Calculated properties

r2SCAN run on Co2 Lu2 Mg3 Y2 (space group C2/m), C2/m chemical order, 42% hetero-pairs finished: calculated band gap = 0.00 eV